Computed values

Formula  Space group  System  Theory  Remark  Energy of substitution [eV]
Si4Ge3C  P-43m  In-on-Si substitution, 1 of 16 replaced  GGA-PBE  -  0.7
AlGa3As4  Pm-3m  Hg substituting for Al, 1 in 4  GGA-PBE  doubtful: it includes the strain energy of another functional's geometry  0.3
In4P2AsSb  R3m  Al substituting for In (next to 3 P and 1 Sb), 1 in 16  GGA-PBE  -  -0.2
LuScSi2O7  C2  N-on-O substitution (site 3 of 4), 1 of 21 replaced  GGA-PBE  -  5.1
C15 HfV2  Fd-3m  Ta substituting for Hf, 1 in 8  r2SCAN meta-GGA  -  -0.5
Na3BN2  P2_1/c  Ge-on-B substitution, 1 of 4 replaced  MACE-MPA-0 (machine-learned potential)  -  3.3
Mg2SnSiN4  I-4  Cu substituting for Mg (site 1 of 2), 1 in 8  GGA-PBEsol  -  3.7
ordered Sc0.75In0.25N  I4/mmm  Al-on-In substitution, 1 of 4 replaced  DFT-LDA  doubtful: it includes the strain energy of another functional's geometry  -2.8
PtS  P42/mmc  Cl substituting for S, under -0.75% of biaxial strain in the (001) plane, 1 in 16  r2SCAN+SOC  doubtful: it includes the strain energy of another functional's geometry  1.9
rutile MgF2  P4_2/mnm  Sb-on-Mg substitution, +1.5% (001) epitaxial strain, dopant fraction 1/8  GGA-PBE  -  7.2
ordered ScGa0.5Al0.5O3  R3  Pb-on-Sc substitution (site 1 of 2), 1 of 8 replaced  GGA-PBEsol  -  7.7
MgO  R-3m  Cl-on-O substitution, -2.4% (111) epitaxial strain, dopant fraction 1/16  BLYP  doubtful: it includes the strain energy of another functional's geometry  8.9
In2AlP2As  P3m1  Si-on-As substitution, 1 of 4 replaced  DFT-LDA  -  1.3
HfSnS3Se  P3m1  As-on-S substitution (site 2 of 3), 1 of 12 replaced  r2SCAN+D3(BJ)  doubtful  2.9
YSe  I4/mmm  I-on-Se substitution, -2.4% (001) epitaxial strain, dopant fraction 1/16  GGA-PBEsol  -  2.7
GeSi7  P1  P substituting for Si (site 3 of 7), 1 in 28  GGA-PBEsol  -  0.1
ordered CuIn0.5Ga0.5O2  P-3m1  Sn-on-Ga substitution, 1 of 4 replaced  GGA-PBE  -  1.1
ordered Sn0.5Ge0.5S2  P3m1  Ga-on-Sn substitution, 1 of 4 replaced  MACE-MPA-0+D3(BJ) (machine-learned potential)  -  0.1
MoSeTe  Pm  Cl-on-Se substitution (site 1 of 4), 1 of 8 replaced  rev-vdW-DF2  -  -0.6
MgTa2O6  P4_2/mnm  Ti-on-Ta substitution, 1 of 8 replaced  GGA-PBE  -  1.9
ordered Ge0.25Si0.75  R3m  As-on-Ge substitution, 1 of 7 replaced  SCAN  doubtful: it includes the strain energy of another functional's geometry  0.5
LaPt2Si2  Cmme  In-on-Si substitution (5-fold site), 1 of 12 replaced  GGA-PBEsol  -  1.0
InGa3Se3S  P3m1  As substituting for Se (site 1 of 3), 1 in 12  PET-OMat-S+D3(BJ) (machine-learned potential)  -  1.4
ordered In0.5Ga0.5Te  -  Cd-on-Ga substitution in a sheet, 1 of 9 replaced  GGA-PBE  -  0.5